DFT results

[GGA-PBEsol] Y3AlO (R-3m, rhombohedral), Fe_Al defect, 1 out of 7: ΔE_sub = 1.82 eV
[MACE-MPA-0 (machine-learned potential)] AgBC4N4 (P-43m), Al substituting for B, 1 in 4: ΔE_sub = 0.94 eV
[GGA-PBEsol] Co2ZrSi2 (I4/mmm), Mn substituting for Zr, 1 in 5: ΔE_sub = 3.33 eV
[N12] 2H-NbSe2 (P63/mmc), Zr substituting for Nb, 1 in 8 (remark: doubtful: it includes the strain energy of another functional's geometry): ΔE_sub = -0.37 eV
[AM05] CdHgZnS3 (Pmm2, orthorhombic), Au_Zn defect (site 2 of 2), 1 out of 4 (remark: doubtful: it includes the strain energy of another functional's geometry): ΔE_sub = 2.65 eV
[GGA-PBEsol] Sr2HgO2Br2 (C2/m, monoclinic), Zn_Hg defect, 1 out of 4: ΔE_sub = -1.36 eV
[HSE] SrNiSiN (P4/nmm, tetragonal), As_N defect, 1 out of 8: ΔE_sub = 1.92 eV
[PET-OMAD-S (machine-learned potential)] YFe2Ga2C (P4/mmm, tetragonal), Lu_Y defect, 1 out of 4: ΔE_sub = 0.55 eV
[HSE06+D3(BJ)] ZrSnS2Se2 (P-1, triclinic), Bi_Sn defect, 1 out of 4 (remark: doubtful: it includes the strain energy of another functional's geometry): ΔE_sub = 1.03 eV
[optB88-vdW] Ca3Ir4Si4 (I-42m, tetragonal), Co_Ir defect, 1 out of 12 (remark: doubtful: it includes the strain energy of another functional's geometry): ΔE_sub = 0.80 eV
[r²SCAN] In5GaP3As3 (Pmm2, orthorhombic), N_P defect (site 3 of 3), 1 out of 6: ΔE_sub = 1.39 eV
[PET-OMat-S (machine-learned potential)] hP12-WB2 (P63/mmc, hexagonal), Te_B defect (site 2 of 3), 1 out of 32: ΔE_sub = 10.07 eV
[GGA-PBEsol] LaPd9In2 (P4/mmm, tetragonal), Ga_In defect, 1 out of 4: ΔE_sub = -0.02 eV
[r²SCAN] Ga5Al3P5As3 (Pm, monoclinic), Si_P defect (site 5 of 5), 1 out of 10: ΔE_sub = 1.48 eV
[GGA-PBEsol] Ba2Ag (P31m, trigonal), Zn_Ag defect (site 1 of 2), 1 out of 9: ΔE_sub = 0.21 eV
[GGA-PBEsol] V6RhPt (Pm-3, cubic), Ir_Rh defect, 1 out of 4: ΔE_sub = -0.68 eV